DFT results

1. aqueous reaction Zn(OH)(H2O)2-OZn(OH)(H2O)2 + HF (Zn-O scission, cluster model of In, Ga, Zn or Sn oxide, e.g. IGZO, ITO), 3 further explicit waters, etchant at 1 mol/L, a path on which the metal first binds the new group: ωB97M-V/SMD//B3LYP-D4 (remark: this method missed its lab check; includes the metal's uptake of water; the metal may hold too few waters; forms with a further bridge, which can be much lower, were left out) G_rel of the reactant complex (RC) at 25 °C, with the infinitely separated reactants set to zero -34.5 kJ/mol, relative Gibbs energy of TS1 (Zn-F formation, 25 °C, separated reactants taken as zero) -24.5 kJ/mol
2. the aqueous oxidation of the In-P bond of InCl2(H2O)-PH2 (a cluster model of InP) by Br2, 3 further explicit waters, etchant at 1 mol/L, multistep oxidation: ωB97M-V/C-PCM//B3LYP-D4 (remark: this method missed its lab check; includes the metal's uptake of water; the metal may hold too few waters) G_rel of the reactant complex (RC) at 25 °C, with the infinitely separated reactants set to zero 2.4 kJ/mol
3. the aqueous oxidation of the Al-Sb bond of AlCl2(H2O)-SbH2 (a cluster model of AlSb) by Br2, 3 further explicit waters, etchant at 1 mol/L, one-step oxidation: PBE0-D3(BJ)/SMD//B3LYP-D4 (remark: this method missed its lab check; includes the metal's uptake of water; the metal may hold too few waters) G_rel of the reactant complex (RC) at 25 °C, with the infinitely separated reactants set to zero -10.1 kJ/mol, ΔG of the product complex vs. separated reactants (25 °C) -330.2 kJ/mol
4. the aqueous cleavage of the Si-N bond of Si(NH2)2(OH)-NHSiH3 (a cluster model of silicon nitride) by water, 6 further explicit waters, in pure water, associative path: r2SCAN-D4/SMD//B3LYP-D4 (remark: this method missed its lab check) G_rel of the reactant complex (RC) at 25 °C, with the infinitely separated reactants set to zero 2.0 kJ/mol, relative Gibbs energy of intermediate 1 (adduct, 25 °C, separated reactants = 0) 30.6 kJ/mol, relative free energy at 25 °C of the adduct formed as the second intermediate, with the sum of the isolated reactants set to zero 27.2 kJ/mol, Gibbs free energy of the third intermediate (adduct) relative to the separated reactants at 25 °C -19.5 kJ/mol, ΔG(isolated reactants → H-transfer TS4) at 25 °C 6.8 kJ/mol, ΔG(separated reactants → adduct Int4) at 25 °C 5.9 kJ/mol
5. aqueous ZrF3-OZr(OH)3 + OH⁻ reaction (Zr–O cleavage, ZrO2 cluster model), 3 further explicit waters, etchant at 1 mol/L, hydrolysis: r2SCAN-D4/SMD//B3LYP-D4 (remark: this method missed its lab check; includes the metal's uptake of water; the metal may hold too few waters; forms with a further bridge, which can be much lower, were left out) G_rel of the reactant complex (RC) at 25 °C, with the infinitely separated reactants set to zero -155.0 kJ/mol, Gibbs energy of activation Δ‡G from separated reactants (zirconium–oxygen bond cleavage, T = 25 °C) -97.1 kJ/mol
6. aqueous cleavage of the Ge-Ge bond of GeH3-GeH3 (a cluster model of germanium) by water (helped by H3PO4), 3 further explicit waters, etchant at 1 mol/L, direct path with no adduct: ωB97M-V/SMD//B3LYP-D4 (remark: this method missed its lab check) G_rel of the reactant complex (RC) at 25 °C, with the infinitely separated reactants set to zero 22.8 kJ/mol, Gibbs free energy of TS1 (Ge–O formation, Ge–Ge cleavage and H transfer) relative to the separated reactants at 25 °C 177.1 kJ/mol, intermediate free energy referenced to the free reactants (bond broken, entering group bonded to the centre, 25 °C) 173.4 kJ/mol, ΔG‡ of TS2 (2 H transfers) measured from the separated reactants at 25 °C 174.9 kJ/mol, ΔG of the product complex vs. separated reactants (25 °C) 39.5 kJ/mol
7. wet-etch step in which liquid water breaks the Si-C bond of Si(OH)3-CH2SiH3 (cluster model for SiC or SiCO), 6 further explicit waters, in pure water, associative path: ωB97M-V/SMD//B3LYP-D4 (remark: this method missed its lab check) G_rel of the reactant complex (RC) at 25 °C, with the infinitely separated reactants set to zero 9.0 kJ/mol, free energy ΔG of the reaction intermediate referenced to infinitely separated reactants (adduct, 25 °C) 63.9 kJ/mol, G(TS2) − ΣG(isolated reactants) for Si–C breaking with 2 H transfers at 25 °C 176.7 kJ/mol, ΔG of the product complex vs. separated reactants (25 °C) -72.5 kJ/mol
8. aqueous cleavage of the Si-O bond of Si(OSi(OH)3)F2-OSi(OH)3 (a cluster model of SiO2) by acid hydrolysis with H3O⁺, 3 further explicit waters, etchant at 1 mol/L, associative path: ωB97M-V/SMD//B3LYP-D4 (remark: this method missed its lab check; probably too high, as the hydronium must stay beside the bond) G_rel of the reactant complex (RC) at 25 °C, with the infinitely separated reactants set to zero 27.1 kJ/mol, relative Gibbs energy of TS1 (Si-O formation, 25 °C, separated reactants taken as zero) 56.9 kJ/mol, relative Gibbs energy of intermediate 1 (adduct, 25 °C, separated reactants = 0) 55.2 kJ/mol, ΔG(separated reactants → TS2) at 25 °C (H transfer) 77.9 kJ/mol, relative free energy at 25 °C of the adduct formed as the second intermediate, with the sum of the isolated reactants set to zero 74.3 kJ/mol, ΔG(separated reactants → H-transfer TS3) at 25 °C 77.3 kJ/mol